Computed values

| Formula | Symmetry | Method | Remark | net magnetic moment μ [μB per atom] |
|---|---|---|---|---|
| tetradymite-type Sb2Te2Se | R-3m | optB88-vdW | - | 0.00 |
| CsLiCrO4 | F-43m | DFT-r2SCAN | - | 0.00 |
| Sc3SnN | Pm-3m, No. 221 | DFT-r2SCAN | - | 0.00 |
| In7Te10 | R32 | DFT-HSE06 | - | 0.00 |
| CuPS | Pnma | rev-vdW-DF2 | - | 0.00 |
| Sr6MgZr(BO3)6 | R-3 | DFT-r2SCAN | - | 0.00 |
| SbAsTe3 | R3m, No. 160 | HSE06+D3 | - | 0.00 |
| RaSr3Zr4O12 | I4mm, No. 107 | r2SCANh | - | 0.00 |
| Co4InO8 | F-43m, No. 216 | DFT-r2SCAN | the magnetic order is undecided | 0.00 |
| VAl | P4/mmm | DFT-r2SCAN | - | 0.00 |
| La2InSb4 | P-4m2, No. 115 | DFT-PBEsol | - | 0.00 |
| LaMgAl3 | I4mm | DFT-r2SCAN | - | 0.00 |
| Sr2Nb2O7 | Cmc21 | DFT-r2SCAN | - | 0.00 |
| Magnéli phase tetravanadium heptoxide | - | HSEsol | - | 0.55 |
| orthorhombic ZnSb | Pbca | DFT-r2SCAN | - | 0.00 |
| Y4SbTe3 | Pm-3m, No. 221 | r2SCAN+rVV10 | - | 0.00 |